Computed values

formula; space group; system; functional; remark; result
Fe₄Co₃Pd; I4₁/amd, No. 141; -; r²SCAN; -; "average DOS within approximately ±0.4 eV of the Fermi level 0.695 states/eV per atom; electron spin polarization in an energy window around E_F -63.24 %; VRH shear modulus G 75.27 GPa; Hill-averaged Young's modulus 199.2 GPa; elastic constant C11 233.3 GPa; elastic constant C12 171.8 GPa"
Cs2AsP2; C2/m; -; HSE06; -; E_f -0.49 eV atom⁻¹
Na₂H₆PtO₆; P-3, No. 147; Sr-on-Na substitution, 25% Sr; PBEsol+SOC; -; "total spin moment per cell 0.988 Bohr magnetons; maximum spin magnetic moment on a single atom 0.540 Bohr magnetons; maximum absolute local orbital moment 0.154 Bohr magnetons"
MgNbGa₂; P4/mmm, No. 123; -; r2SCAN+rVV10; -; average DOS within approximately ±0.4 eV of the Fermi level 0.470 states/eV per atom
Co₃Pt₄Ni₂(100); C2/m, No. 12; 7.8 Å film; HISS; -; "average DOS within approximately ±0.2 eV of the Fermi level 0.248 states/eV per atom; electron spin polarization in an energy window around E_F 11.28 %; maximum spin magnetic moment on a single atom 2.626 Bohr magnetons"
HRhS₂; -; atomically thin sheet; PBEsol; -; E_vac − E_VBM 5.41 eV
CsRbLa₂O₄; P-6m2, No. 187; neutral Cs vacancy defect, 32-atom cell, from the pure elements; MACE-MPA-0 (machine-learned potential); -; E_f 1.18 eV
Pd₅Si; Cmcm, No. 63; -; HSE06; -; average DOS within approximately ±0.4 eV of the Fermi level 0.450 states/eV per atom
TiRuPtAl(110); P4mm, No. 99; 8.9 Å film; r²SCAN; -; average DOS within approximately ±0.2 eV of the Fermi level 0.302 states/eV per atom
GaAl₅P₅As; Pm, No. 6; Si-on-P substitution (site 1 of 5), 1 in 10; SOGGA11; -; substitution energy 2.48 eV
Tl₂Cu₂HfS₄; C2/m, No. 12; -; r²SCAN; doubtful; reciprocal of the direction-averaged inverse hole effective mass 0.996 m0
Nb₃VGa₂C₂; P3m1, No. 156; -; r2SCAN+D3(BJ); -; calculated band-gap energy 0.00 eV
Cu3Au-type Ni₃In; -; Ru-on-In substitution, 25% Ru; r²SCAN; -; "average DOS within approximately ±0.4 eV of the Fermi level 0.759 states/eV per atom; electron spin polarization in an energy window around E_F -37.41 %; total spin moment per cell 6.851 Bohr magnetons; maximum spin magnetic moment on a single atom 1.492 Bohr magnetons"
BaCd₂; Imma, No. 74; Sr-on-Ba substitution, 1 in 8; r2SCAN+SOC; doubtful: it includes the strain energy of another functional's geometry; substitution energy 0.04 eV
Li₂Ba₂BiSb; Imma, No. 74; -; r²SCAN; doubtful; CBM effective mass 0.58 m0
La₄SbSe₂S; Imma, No. 74; neutral Sb antisite on the S site, 32-atom cell; PBEsol; -; average DOS within approximately ±0.4 eV of the Fermi level 0.500 states/eV per atom